Computed values

1. MgSrBaAs₂ (Cmc2₁): r2SCAN+rVV10 spontaneous polarization 12.1 μC/cm2, upper-bound estimate of the polarization reversal barrier E_b 68.3 meV/atom, polar double-well depth (upper bound) 68.3 meV/atom, upper limit on the intrinsic ferroelectric switching field E_sw 52.0 MV/cm, excess energy of the non-polar reference phase over the polar crystal 68.3 meV/atom
2. C6H3KN2O4 (Cc): r2SCAN+rVV10 spontaneous polarization 0.6 μC/cm2, upper-bound estimate of the polarization reversal barrier E_b 0.0 meV/atom, polar double-well depth (upper bound) 0.0 meV/atom, excess energy of the non-polar reference phase over the polar crystal 0.0 meV/atom
3. Ti₃Bi₂La₂O₁₂ (Fmm2): r2SCAN spontaneous polarization 24.5 μC/cm2, upper-bound estimate of the polarization reversal barrier E_b 3.3 meV/atom, polar double-well depth (upper bound) 3.3 meV/atom, upper limit on the intrinsic ferroelectric switching field E_sw 2.6 MV/cm, excess energy of the non-polar reference phase over the polar crystal 3.3 meV/atom
4. MgPdO3 (R3c): r2SCAN spontaneous polarization 58.5 μC/cm2, upper-bound estimate of the polarization reversal barrier E_b 139 meV/atom, polar double-well depth (upper bound) 139 meV/atom, upper limit on the intrinsic ferroelectric switching field E_sw 58.3 MV/cm, excess energy of the non-polar reference phase over the polar crystal 139 meV/atom
5. Sn₄CaSr₃O₁₂ (Pm): r2SCAN spontaneous polarization 2.1 μC/cm2, upper-bound estimate of the polarization reversal barrier E_b 24.0 meV/atom, polar double-well depth (upper bound) 24.0 meV/atom, upper limit on the intrinsic ferroelectric switching field E_sw 211 MV/cm, excess energy of the non-polar reference phase over the polar crystal 24.0 meV/atom
6. Ta₂Sr₂O₇ (Cmc2₁): r2SCAN spontaneous polarization 3.8 μC/cm2, upper-bound estimate of the polarization reversal barrier E_b 0.0 meV/atom, polar double-well depth (upper bound) 0.0 meV/atom, excess energy of the non-polar reference phase over the polar crystal 0.0 meV/atom
7. TiLa₃O₆ (Cmc2₁): r2SCAN+U spontaneous polarization 24.9 μC/cm2, upper-bound estimate of the polarization reversal barrier E_b 123 meV/atom
8. CeSiBO₅ (P3₁): r2SCAN+U spontaneous polarization 4.4 μC/cm2, upper-bound estimate of the polarization reversal barrier E_b 2.7 meV/atom